- knorringite (Cr2Mg3Si3O12), T = 300 K: r²SCAN+U upper cut-off frequency enclosing 50% of the integrated spectral thermal conductivity κ(ω) 93 cm^-1, upper cut-off frequency enclosing 90% of the integrated spectral thermal conductivity κ(ω) 447 cm^-1
- rhombohedral La3Ca2Sb3O14 [R-3m, rhombohedral], T = 300 K: DFT (r2SCAN) upper cut-off frequency enclosing 50% of the integrated spectral thermal conductivity κ(ω) 71 cm^-1, upper cut-off frequency enclosing 90% of the integrated spectral thermal conductivity κ(ω) 257 cm^-1
- monoclinic AlLiP2S6 [C2/c, monoclinic], T = 600 K: r²SCAN+rVV10 upper cut-off frequency enclosing 50% of the integrated spectral thermal conductivity κ(ω) 54 cm^-1, upper cut-off frequency enclosing 90% of the integrated spectral thermal conductivity κ(ω) 120 cm^-1
- trigonal Al2SrC2 [P-3m1, trigonal], T = 300 K: DFT (r2SCAN) upper cut-off frequency enclosing 50% of the integrated spectral thermal conductivity κ(ω) 94 cm^-1, upper cut-off frequency enclosing 90% of the integrated spectral thermal conductivity κ(ω) 304 cm^-1
- trigonal VSrTeO6 [P-31c, trigonal], T = 600 K: DFT (r2SCAN) upper cut-off frequency enclosing 50% of the integrated spectral thermal conductivity κ(ω) 62 cm^-1, upper cut-off frequency enclosing 90% of the integrated spectral thermal conductivity κ(ω) 206 cm^-1
- rhombohedral HfS2 (hafnium disulfide) [R-3m, rhombohedral], T = 600 K: r²SCAN+rVV10 upper cut-off frequency enclosing 50% of the integrated spectral thermal conductivity κ(ω) 45 cm^-1, upper cut-off frequency enclosing 90% of the integrated spectral thermal conductivity κ(ω) 120 cm^-1
- rhombohedral Ca2PI [R-3m, rhombohedral], T = 300 K: r²SCAN+rVV10 upper cut-off frequency enclosing 50% of the integrated spectral thermal conductivity κ(ω) 60 cm^-1, upper cut-off frequency enclosing 90% of the integrated spectral thermal conductivity κ(ω) 220 cm^-1
- ThOTe [P4/nmm], at 300 K: r²SCAN+rVV10 upper cut-off frequency enclosing 50% of the integrated spectral thermal conductivity κ(ω) 65 cm^-1, upper cut-off frequency enclosing 90% of the integrated spectral thermal conductivity κ(ω) 158 cm^-1